FeMoPt₂ (space group Pmmm) by MACE-MPA-0 (machine-learned potential) -> atomic volume 15 Å³ per atom
Ga2AsBi (space group P-4m2) by PBE+D3(BJ) -> atomic volume 27 Å³ per atom